With rev-vdW-DF2//r2SCAN+rVV10, we obtain for the reaction O-MoCl4* + AlHMe2 → O-MoHCl3* + AlMe2Cl (ligand swap with a co-reactant; following O-H* + MoCl5 → O-MoCl4* + HCl; the grafted Mo is bonded to one O of the surface) on α-cristobalite SiO2(101) terminated by 4.9 non-geminal single silanol groups per nm² (1.63 nm² cell) (remark: not checked against measurements; a lower path may exist) an activation barrier (from the adsorbed state) of 0.10 eV, a transition-state energy (relative to the separated reactants) of -1.45 eV, a reverse barrier (from the adsorbed products) of 0.25 eV and an overall barrier (largest rise from any state to a later one, desorption included) of 1.00 eV.

Calculations on the etch step (*Si)Si(OH)3 + H2O(g) + H2O(g) → *SiH + H2O(g) + Si(OH)4(g) (H2O breaking the last Si-Si back bond, with a second H2O as the proton's relay; once the site has reacted with 2 H2O) on Si(111), with one H on each top Si atom (1.15 nm² cell) with HSE06-D3(BJ)//r2SCAN+rVV10 with a CCSD(T) cluster correction (remark: r2SCAN+rVV10 missed its lab check on barriers) yield an activation barrier (from an intermediate) of 1.48 eV and a transition-state energy (relative to the separated reactants) of 0.40 eV.